Simulation summary

Pb2ZrHfO6 in Pmm2 by PBE -> calculated bandgap 2.25 eV
GaAlAsBi in I2_12_12_1, +2% biaxial (001) strain at constant perpendicular cell length by PBEsol -> calculated bandgap 0.00 eV
WMoTe4 in Pm by HSE06 -> calculated bandgap 0.00 eV
ZrNbTi2O8 in C222 by revPBE -> calculated bandgap 0.00 eV
c-Si by r2SCAN+rVV10 -> calculated bandgap 0.74 eV [experiment: band gap 1.12 eV (diamond structure)]
Ti4Pt3NiGe4 in R3m, +3% biaxial (0001) strain at constant perpendicular cell length by r2SCAN -> calculated bandgap 0.81 eV
TaNbCN in P-6m2 by PBEsol -> calculated bandgap 0.00 eV
InAlO3 in R-3c by mBJ -> calculated bandgap 3.95 eV
Pb2HfTiO6 in P4mm by mBJ -> calculated bandgap 2.33 eV
RuCoNi2Si8 in P2/m, -2% biaxial strain parallel to (001) by PBEsol -> calculated bandgap 0.00 eV
GeSiO4 in P6_3, -3% biaxial strain parallel to (0001) by HSE06@PBE -> calculated bandgap 6.17 eV
MgCdZn2O4 in R3m by PBEsol -> calculated bandgap 0.49 eV
Pd2RuIrGe2 in P-6m2, in the Pd2RuNiGe2 lattice by PBE -> calculated bandgap 0.00 eV
Cu2ClBr in P3m1 by r2SCAN -> calculated bandgap 0.93 eV
TlInN2 in Cm, +1.5% [001]/[010] shear strain by AM05 -> calculated bandgap 0.00 eV
CaCNP in R3m by HSE06@PBE -> calculated bandgap 2.32 eV